First-principles data

When orthorhombic In3Ti2Hf3 [Immm] (shear strain of +3.6% between the [001] and [100] directions) is calculated with HSEsol+SOC, the DOS near EF (about ±0.2 eV) is 0.533 states/eV per atom. When tetragonal In6AgBa [P4/mmm] is calculated with hybrid DFT (HSE06), the DOS near EF (about ±0.2 eV) is 0.226 states/eV per atom.